Simulation summary

Calculations on Sr₄ZnTi₃O₁₂ [Im-3m] with DFT-r2SCAN (remark: metallic, and in good metals electrons carry most of the heat) yield a Pugh's ductility index (B/G) of 1.76, a longitudinal wave velocity of 7.30 km s⁻¹, a transverse speed of sound of 4.15 km s⁻¹, a mean sound velocity vm of 4.62 km s⁻¹, a ΘD of 600 K and a minimum lattice thermal conductivity of 1.7 W/m-K.
Calculations on SrAg₂F₁₁ [I4/mcm] with r²SCAN shifted to the HSE06 gap yield a static refractive index n(0) of 2.28, an electronic contribution to the dielectric constant of 5.21, an index of refraction at 589 nm of 1.98, a long-wavelength Δn of 0.542, a birefringence at a wavelength of 589 nm of 0.230 and a direct absorption onset at α = 1 μm⁻¹ of 1.80 eV.
With DFT-r2SCAN, we obtain for ordered Ba₀.₅Ca₀.₅Rh₂ [F-43m] a L* of 85, an a* of -3, a yellowness (b*) of 20 and a CIE 1976 a,b chroma of 20.
Calculations on glauberite (Na₂Ca(SO₄)₂) with DFT-HSE06 yield a calculated smallest valence-to-conduction band separation at the same k-point of 7.75 eV and a calculated band gap with SOC of 7.61 eV.
With r²SCAN+rVV10, we obtain for Y₆SnTe₃S₂ [C2/m] an elastic stiffness constant C11 of 126 GPa, an elastic stiffness constant C12 of 37.1 GPa, an elastic stiffness constant C13 of 53.2 GPa, an elastic stiffness constant C22 of 127 GPa, an elastic stiffness constant C23 of 51.9 GPa and an elastic stiffness constant C33 of 114 GPa.
Calculations on BaLa3Mg4 [Pmmm] with DFT-r2SCAN yield an unscreened Drude plasma frequency ħω_p of 2.74 eV, an unscreened plasma energy (minimum over polarisation directions) of 2.57 eV, a lowest volume plasmon energy Ep of 9.91 eV, a plasmonic figure of merit −ε′/ε″ at 633 nm of 0.37, a solar absorptance αs (opaque) of 41 % and a daylight transmission at 10 nm thickness of 30 %.
With DFT-r2SCAN, we obtain for V₆Zn₇ [R-3m] a mean Bader basin volume V_Bader of V of 13.1 Å^3 and a mean Bader basin volume V_Bader of Zn of 14.3 Å^3.
Calculations on SeI₂ [Fd-3m] with r²SCAN+rVV10 yield an average Bader charge of Se of -0.14 e and an average Bader charge of I of 0.07 e.
Calculations on La5In4Ge [P4/mmm] with DFT-r2SCAN yield an interband imaginary permittivity ε″ at 0.5 eV of 39, an interband imaginary permittivity ε″ at 0.75 eV of 40, an interband imaginary permittivity ε″ at 1 eV of 48, an interband imaginary permittivity ε″ at 1.25 eV of 37, an interband imaginary permittivity ε″ at 1.5 eV of 30 and an interband imaginary permittivity ε″ at 2 eV of 23.
With DFT-r2SCAN, we obtain for NbMo [Pm-3m] a mean Bader basin volume V_Bader of Nb of 15.1 Å^3 and a mean Bader basin volume V_Bader of Mo of 18.3 Å^3.
Calculations on OsOBrCl [Imm2] with r²SCAN+rVV10 yield an in-plane effective electron mass m*e,∥ of 0.22 m0, a m*_DOS (electrons) of 3.6 m0, an effective density of states in the conduction band at 300 K of 1.7e+20 per cm³, an E(next same-spin CB) − E(lowest CB) of 0.00 eV, a valence-band hole effective mass of 0.45 m0 and a hole mass mh along the layers of 0.30 m0.
Calculations on LaScPt₂Cu [I-4m2] with DFT-r2SCAN yield a 5d orbital population per Pt atom (occupied states) of 9.0, an occupied Pt 5d band center relative to the Fermi level of -3.59 eV, a 3d orbital population per Cu atom (occupied states) of 9.7 and an occupied Cu 3d band center relative to the Fermi level of -2.79 eV.
Calculations on KCrGeSe₃ [P2₁/m] with r²SCAN+rVV10 shifted to the HSE06 gap yield a static refractive index n(0) of 3.01, an electronic contribution to the dielectric constant of 9.06, an index of refraction at 589 nm of 3.60, a long-wavelength Δn of 0.828, a birefringence at a wavelength of 589 nm of 1.538 and a direct absorption onset at α = 1 μm⁻¹ of 1.35 eV.
Calculations on BaLaS₂ [P6₃/mmc] with r²SCAN+rVV10 yield a density of states at the Fermi energy of 0.47 per eV per atom.
With DFT-r2SCAN, we obtain for Sc₅Rh₄Sn [P4/mmm] a B0 of 121 GPa.
With DFT-r2SCAN, we obtain for Ti₂Ag [Cmcm] an average Bader charge of Ti of 0.46 e and an average Bader charge of Ag of -0.93 e.